According to PBEsol, Si: silicon with 2 C added and 4 Si removed, in charge state −2, structure 9d3a9b has an energy change from the start of 0.00 eV.